Computed values

Compound, Method, Ta-Cl internuclear distance to the outgoing ligand in the undissociated reactant [Å], Total Wiberg-Mayer bond order to the leaving ligand, Compliance-based force constant of the bond that breaks [N/m], q_Bader(leaving ligand) in the reactant [e], Electronic bond dissociation energy without fragment relaxation [kJ mol⁻¹]
the gas-phase reaction Ta(NEt)Cl3 → Ta(NEt)Cl2 + Cl, PBE0-D3(BJ), 2.285, 0.96, 267, -0.59, 507
gas-phase reaction TaCl4(NEtMe) → TaCl3(NEtMe) + Cl, PBE0-D3(BJ), 2.338, 0.88, 189, -0.59, 469